Q: What does HSE06 give for TiBi2FeO6 [R3]?
A: The volume per atom is 13 Å³ per atom.

Task: estimate the PBEsol result for K2CdSnCl6 [R3, #146] (remark: without LO-TO splitting).
Answer: highest Γ-point phonon frequency 253 1/cm